Calculated properties

- tetragonal Y2ThGeON4(112) surface (No. 140): r2SCAN surface energy 1.47 J m-2